Q: What does HSE06 ΔSCF on r²SCAN+rVV10 geometries give for a surface N atom (bonded to 3 Al, and to Zr of the adsorbate; 0.2 Å above the adsorbate-free surface's top heavy atom) beside reacted ZrCp(NMe2)3 (split into C9H17N2Zr (on Al and N) and C2H6N (on Al)) on clean AlN(101̄0) slab (surface coverage 0.59 nm⁻²) (remark: its lab check passed, but had no case like this; other products may be lower)?
A: The binding energy E_b of the nitrogen 1s level with respect to the vacuum level of the surface without adsorbates (calibrated to one measured line) is 401.07 eV and the N 1s chemical shift referenced to the substrate's own N 1s line is -0.05 eV.

Q: What does HSE06 ΔSCF on r²SCAN+rVV10 geometries give for an N atom (in C9H17N2Zr; bonded to 2 C and Zr) of the adsorbed product of the step ZrCp(NMe2)3 → Zr(C5H5)(NMe2)2* + NMe2* on bare Ge(100) in the p(2×2) buckled-dimer reconstruction (surface coverage 0.78 nm⁻²) (remark: its lab check passed, but had no case like this; the product may have lower forms)?
A: The binding energy E_b of the nitrogen 1s level with respect to the vacuum level of the surface without adsorbates (calibrated to one measured line) is 403.30 eV.

Task: estimate the HSE06 ΔSCF on r²SCAN+rVV10 geometries result for an N atom (in C8H24N4Ta; bonded to 2 C and Ta; one of 3 alike) of the adsorbed product of the step O-H* + Ta(NMe2)5 → O-Ta(NMe2)4* + HNMe2 on hydroxylated monoclinic HfO2(-111), with 2.3 terminal OH and 2.3 bridging OH per nm² (coverage 0.76 per nm²) (remark: its lab check passed, but had no case like this; the product may have lower forms).
Answer: binding energy E_b of the nitrogen 1s level with respect to the vacuum level of the surface without adsorbates (calibrated to one measured line) 403.03 eV

Task: estimate the HSE06 ΔSCF on r²SCAN+rVV10 geometries result for a surface N atom (bonded to 4 Si; 1.9 Å below the adsorbate-free surface's top heavy atom; one of 3 alike) beside intact adsorbed SiMe3(NMe2) on clean β-Si₃N₄(101̄0) surface (surface coverage 0.76 nm⁻²) (remark: its lab check passed, but had no case like this; a bond of the surface opens).
Answer: binding energy E_b of the nitrogen 1s level with respect to the vacuum level of the surface without adsorbates (calibrated to one measured line) 404.20 eV and N 1s chemical shift referenced to the substrate's own N 1s line 0.62 eV